DFT results

## Cs4PbO4 in P21/c
r²SCAN+rVV10 results
K0: 27 GPa

## Er6CoBr10 in P-1
r²SCAN+rVV10 shifted to the HSE06 gap results
static refractive index n(0): 2.52
ε_inf: 6.35
refractive index n (λ = 589 nm): 2.44
birefringence Δn at long wavelengths: 0.231
birefringence at 589 nm: 0.358
direct absorption onset at α = 1 μm⁻¹: 0.71 eV

## Tm2Al3Si2 in C2/m
r2SCAN results
shear modulus: 73.8 GPa
Young's modulus E: 177 GPa
Poisson's ratio: 0.20
theoretical density: 6.15 g/cm^3
bulk modulus: 96.9 GPa
universal anisotropy index A^U: 0.20

## GdSi in Pnma
r2SCAN results
C44: 58.5 GPa
C55: 59.6 GPa
C66: 91.2 GPa

## vanadium(IV) selenide in R3m
HSE06 results
calculated band-gap energy: 0.7 eV

## Mg4Rh2Ag in R-3m
r2SCAN results
Rh-4d N(EF) per eV per Rh atom: 0.33
Ag-4d N(EF) per eV per Ag atom: 0.043

## CoPtZn6 in Fmmm
r2SCAN results
Vzz at the Co nucleus: 6.16 ×10²¹ V/m²
η of the EFG at Co: 0.57
magnitude of CQ(Co): 62.6 MHz
highest pure quadrupole resonance frequency of cobalt: 13.0 MHz

## FeRh4Pt in P4/mmm
r2SCAN results
remark: metallic, and in good metals electrons carry most of the heat
Pugh's ratio B/G: 2.01
longitudinal sound velocity: 5.62 km s⁻¹
transverse wave speed cT: 3.07 km s⁻¹
average sound velocity: 3.43 km s⁻¹
Debye temperature TD: 425 K
lower limit of lattice thermal conductivity: 1.1 W/mK

## Sr2NiRhO5 in Cc
r²SCAN+U results
hole effective mass along [100]: 1.5 m₀
b-axis hole effective mass: 9.0 m₀

## Sr3ZnIn3 in C2/m
r2SCAN results
E_f: -0.5 eV per atom

## Ba2BiTe4 in C2/m
r²SCAN+rVV10 results
unscreened Drude plasma frequency ħω_p: 3.39 eV
smallest principal value of unscreened ħω_p: 0.78 eV
position of the lowest plasmon resonance: 12.18 eV
solar absorptance at zero transmittance: 53 %
luminous transmittance T_lum for a 10 nm thin film: 38 %
hyperbolic spectral bandwidth Δ(ħω): 0.58 eV

## TlAgGeBr4 in P2_1/m
r²SCAN+rVV10 results
avg. Bader charge (Tl): 0.72 e
avg. Bader charge (Ag): 0.47 e
avg. Bader charge (Ge): 0.97 e
avg. Bader charge (Br): -0.54 e

## C18H20N2O4S2 in P-1
r²SCAN+rVV10 results
me* at 15° from [110]: 1.4 m₀
me* at 22° from [1−10]: 4.0 m₀
me* (3° from c*): 20 m₀

## CrB-type LaGa in Cmcm
r2SCAN results
magnitude of CQ(Ga): 11.0 MHz
highest pure quadrupole resonance frequency of gallium: 6.06 MHz

## Ti6Pt7Al16 in Fm-3m
r2SCAN results
C11: 224 GPa
C12: 117 GPa
C44: 94.7 GPa

## Zr2N2Se in P-3m1
r2SCAN results
me*: 0.43 m₀